Lu1 Sn1 Ti1 in No. 139, no spin
functional: r²SCAN
energy of formation: -0.50 eV per atom